Calculated properties

## δ′-NbN (space group P63/mmc), +3% uniaxial strain along [11-20], other dimensions held
HSE06 results
theoretical band gap: 0.00 eV
experimental value: unstrained NbN (δ, cubic, Fm-3m): band gap = 0 eV (a metal, no gap)

## IrCu15 (space group P-6m2, #187)
PBEsol results
volume: 11.6 Å³/atom

## Ti10FeCo (space group I4/mmm, #139)
PBEsol results
density of states within about 0.4 eV of the Fermi level: 1.304 states/eV per atom

## LiZrRhSn (space group F-43m, #216)
r2SCAN results
remark: without LO-TO splitting
highest zone-center phonon: 387 cm-1

## A15 vanadium-gallium (space group Pm-3n, #223), NSP calculation
PBEsol results
volume: 13.2 Å³/atom

## RbTlIn2Cl4 (space group P2/m)
HSE12 results
theoretical smallest direct gap: 2.940 eV

## Pb3Zn3SeTe5 (space group P3m1, #156), in the unit cell of Cd3Zn3SeTe5
rVV10 results
density of states within about 0.4 eV of the Fermi level: 0.155 states/eV per atom

## C2H10N2O5 (space group P21212, #18), under an applied pressure of 2 GPa
r2SCAN+D3(BJ) results
remark: without LO-TO splitting
highest zone-center phonon: 3334 cm-1

## zinc iron oxide (ZnFe2O4) (space group Imma, #74)
vdW-DF-cx results
magnetic moment: 0.01 μB/atom

## Cu2SiSeS2 (space group Cc, #9)
LDA results
hole mass (harmonic mean over directions): 0.404 m_e

## BeMg4Te5 (space group I-4)
PET-MAD-S 1.6 (machine-learned potential) results
shear modulus (Hill average): 16.01 GPa
Young's modulus (Hill average): 42.17 GPa
elastic constant C11: 56.01 GPa
elastic constant C12: 26.81 GPa
elastic constant C13: 31.98 GPa
elastic constant C33: 51.45 GPa

## calcium selenite (CaSeO3) (space group P21/c, #14), under biaxial strain of -0.75% in the (010) plane
r2SCAN results
energy relative to the unstrained cell: 0.889 meV/atom
mean in-plane stress, positive in tension: -0.986 GPa

## InGa3AlSb5 (space group Cm, #8), uniaxial strain ε = -1.5% along [1-100]
LDA results
volume: 29.1 Å³/atom

## CoNiP (space group P4/nmm), -1.5% biaxial strain in the (100) plane
HSE06 results
theoretical band gap: 0.00 eV

## YCu (space group Cmcm, #63)
PET-OMat-S (machine-learned potential) results
volume: 21.5 Å³/atom

## wurtzite zinc monosulfide, under biaxial strain of -1.5% in the (11-20) plane
HSE06 results
theoretical band gap: 3.46 eV
experimental value: unstrained ZnS (2H, P63mc): band gap = 3.91 eV (2 K, gap at Gamma)

## Na4GaCl5 (space group C2/m)
r2SCAN results
formation energy: -1.80 eV/atom

## HfTa2W8 (space group C2/m, #12), uniaxial strain ε = -0.75% along [001]
r2SCAN results
lattice constant a: 16.46 Å
lattice constant b: 3.200 Å
lattice constant c: 7.156 Å
density: 18.36 g/cm³
mean distance to the nearest neighbour: 2.740 Å
shortest distance from Ta to its first shell of neighbours: 2.746 Å

## orthorhombic MgSiN2 (space group Pna21), +1.6% uniaxial strain along [001], other dimensions held
PBEsol results
electron effective mass: 0.35 m_e

## Cs2KAg3O6 (space group C2/m, #12), in the unit cell of KRb2Ag3O6
HSE06 results
theoretical smallest direct gap: 2.466 eV

## BaGaBO4 (space group Pnma, #62), in the unit cell of PbGaBO4
B3LYP results
theoretical band gap: 5.53 eV

## Sb2S3, sheet, -0.8% uniaxial strain along a shortest lattice vector
r2SCAN results
energy relative to the unstrained cell: 0.443 meV/atom
uniaxial stress, positive in tension: -0.376 N/m

## AgCu2O4 (space group P-1), P-1 order with 67% unlike pairs
optPBE-vdW results
density of states within about 0.4 eV of the Fermi level: 0.450 states/eV per atom

## BaZrN2 (space group I-42d, #122)
PET-MAD-S 1.6 (machine-learned potential) results
volume: 19.3 Å³/atom